| compound | space group | case | functional | remark | result |
|---|---|---|---|---|---|
| Ba6CeO8 | Fm-3m | - | r2SCAN+rVV10 | - | net magnetic moment μ 0.00 μB per atom |
| TiMo4 | I4/m | - | r2SCAN | 62% if the elements aren't told apart | fractional area of the dominant set of symmetry-equivalent faces on the Wulff polyhedron 44.1 % |
| Zn2GaVN4 | I-4 | - | r2SCAN | - | volume per atom 11.4 Å³ per atom |
| Ba3BiAs4 | Immm | (012) surface | r2SCAN+rVV10 | - | surface formation energy 0.54 J/m2 |